| Compound | Space group | Case | Method | Remark | Result |
|---|---|---|---|---|---|
| AlW5Ta6 | C2/m | Zr(W) defect (site 3 of 3), 1 in 10 | PBEsol | - | density of states within about 0.4 eV of the Fermi level 0.730 states/eV per atom |
| La2Pd3ZnGe4 | C222 | - | r2SCAN | - | density of states within about 0.4 eV of the Fermi level 0.390 states/eV per atom |
| Al6Cu3Ag | P3m1 | Zn(Cu) defect (site 1 of 3), 1 in 12 | vdW-DF-C09 | - | density of states within about 0.4 eV of the Fermi level 0.296 states/eV per atom |
| TlAuSb | Pna21 | - | optB88-vdW | - | density of states within about 0.4 eV of the Fermi level 0.315 states/eV per atom |
| ScCo4Al8 | I4/mmm | neutral Co-on-Al antisite (next to 6 Al and 4 Co), 26-atom cell | HSE06 | - | density of states within about 0.4 eV of the Fermi level 0.407 states/eV per atom |
| Ti2Nb3TaC6 | C2/m | - | HLE17 | - | density of states within about 0.4 eV of the Fermi level 0.370 states/eV per atom |
| La2BaSe3 | P-3m1 | neutral Ba(La) defect, 24-atom cell | PBEsol | - | density of states within about 0.4 eV of the Fermi level 0.415 states/eV per atom |
| SrYZn2Ga2 | C2/m | Ta substituting for Sr, 1 in 4 | WC | - | density of states within about 0.4 eV of the Fermi level 0.370 states/eV per atom |
| Ti5NbSi6 | Immm | neutral N(i) defect, 24-atom cell | HSE06 | - | density of states within about 0.4 eV of the Fermi level 0.373 states/eV per atom |
| AlAu5Mg | P4/mmm | Ag(Au) defect (12-fold site), 1 in 20 | HSE06 | - | density of states within about 0.4 eV of the Fermi level 0.248 states/eV per atom |
| Al5Ni3Pt2 | P4/mmm | neutral V(Ni) defect (8-fold site), 40-atom cell | r²SCAN+rVV10 | - | density of states within about 0.4 eV of the Fermi level 0.385 states/eV per atom |
| ZnLa2O2 | I4/mmm | C(O) defect, 1 in 10 | HSE06 | - | density of states within about 0.4 eV of the Fermi level 0.248 states/eV per atom |
| Ag3Pt2Sc3 | P-62m | - | PBEsol | - | density of states within about 0.4 eV of the Fermi level 0.584 states/eV per atom; shear modulus (Hill average) 40.29 GPa; Young's modulus (Hill average) 107.8 GPa; elastic constant C11 176.9 GPa; elastic constant C12 91.77 GPa; elastic constant C13 90.45 GPa |
| Cu5NiPt2 | Pmmm | neutral V(Cu) defect (site 3 of 4), 32-atom cell | HSE06 | - | density of states within about 0.4 eV of the Fermi level 0.371 states/eV per atom |
| SnSi3C2Ge2 | Fmm2 | neutral Si(i) defect, 32-atom cell | EV93 | doubtful: the cells may differ in a second way, such as a distortion that only some of them made, so their differences needn't come from the stated change | density of states within about 0.4 eV of the Fermi level 0.194 states/eV per atom |
| Au4SrAs2 | P42/mnm | neutral V(As) defect, 28-atom cell | PBEsol | - | density of states within about 0.4 eV of the Fermi level 0.342 states/eV per atom |
| AgRh2Se4 | I41/amd | neutral Rh(Ag) defect, 28-atom cell | r2SCAN | - | density of states within about 0.4 eV of the Fermi level 0.479 states/eV per atom |
| In4Co2Sc3 | P-6 | neutral Co(Sc) defect, 27-atom cell | LDA | - | density of states within about 0.4 eV of the Fermi level 0.749 states/eV per atom; spin polarisation near the Fermi level -15.92 %; net spin moment of the cell 3.561 μB; largest spin moment on one atom 1.579 μB |
| 6R-TaS2 | - | Nb(Ta) defect (site 2 of 2), 25% Nb | r²SCAN+D3(BJ) | - | density of states within about 0.4 eV of the Fermi level 0.519 states/eV per atom |
| Ga4RhLaSi2 | P4/mmm | - | HSE06 | - | density of states within about 0.4 eV of the Fermi level 0.283 states/eV per atom; shear modulus (Hill average) 39.50 GPa; Young's modulus (Hill average) 104.8 GPa; elastic constant C11 148.8 GPa; elastic constant C12 70.55 GPa; elastic constant C13 79.55 GPa |
| SnPd4Sr2Sb3 | P-4m2 | neutral V(Pd) defect (site 1 of 3), 30-atom cell | PBEsol | - | density of states within about 0.4 eV of the Fermi level 0.498 states/eV per atom |
| ordered In3Se3.75S0.25 | R3m | - | BEEF-vdW | - | density of states within about 0.4 eV of the Fermi level 0.182 states/eV per atom |
| NiCo6Ir | P-6m2 | neutral V(Co) defect (site 2 of 2), 24-atom cell | optB88-vdW | - | density of states within about 0.4 eV of the Fermi level 1.233 states/eV per atom; spin polarisation near the Fermi level -30.51 %; net spin moment of the cell 30.37 μB; largest spin moment on one atom 1.622 μB |
| Rh5Sc6Ge | Immm | - | BEEF-vdW | - | density of states within about 0.4 eV of the Fermi level 0.524 states/eV per atom |
| WV2 | Fd-3m | Fe(W) defect, 12.5% Fe | HSE06 | - | density of states within about 0.4 eV of the Fermi level 0.359 states/eV per atom; spin polarisation near the Fermi level 17.84 %; net spin moment of the cell 5.402 μB; largest spin moment on one atom 3.636 μB |
| Ta6NbN7 | Pm | Hf substituting for Ta (site 2 of 3), 1 in 12 | r²SCAN+rVV10+SOC | - | density of states within about 0.4 eV of the Fermi level 0.234 states/eV per atom |
| SnSb11 | P3m1 | - | mBEEF | - | density of states within about 0.4 eV of the Fermi level 0.260 states/eV per atom |
| Al3Ni2 | I4/mmm | - | MS2 | - | density of states within about 0.4 eV of the Fermi level 0.267 states/eV per atom |
| InPd2Y2 | P4/mbm | Li(Pd) defect, 1 in 12 | optPBE-vdW | - | density of states within about 0.4 eV of the Fermi level 0.623 states/eV per atom |
| TaW3S2Se6 | P3m1 | N substituting for S (site 2 of 2), 1 in 6 | rMS-RPBEl | - | density of states within about 0.4 eV of the Fermi level 0.256 states/eV per atom |
| AgPd3La2P4 | P-4m2 | neutral Pd(Ag) defect, 40-atom cell | HSE06 | - | density of states within about 0.4 eV of the Fermi level 0.255 states/eV per atom |
| ZnAuGe | F-43m | - | r2SCAN | - | density of states within about 0.4 eV of the Fermi level 0.263 states/eV per atom |